Calculated properties

Crystal	Space group	Functional	Remark	E_form [eV per atom]
Na2TaNbO6	R3	PW91	-	-2.70
Zr2TiC3	P-3m1	optB88-vdW	doubtful: it includes the strain energy of another functional's geometry	-1.01